First-principles data

r2SCAN run on Cs8Te in I4/m finished: energy of formation = -0.36 eV per atom